Within DFT-HSE06, C on N's site next to Zr on Al's site in wurtzite AlN in P63mc (charge +1, spin 1/2, about C3v symmetry, nucleus: Al with 3 N at 1.87 to 1.89 Å and 1 C at 1.97 Å, 1.97 Å from the atom with the most spin, mean of 3 alike) (remark: the isotropic part lacks core polarization) is found to have a ²⁷Al Fermi contact coupling A_iso of -23.1 MHz and a ²⁷Al anisotropic hyperfine constant b (A∥ = a + 2b) of 1.79 MHz.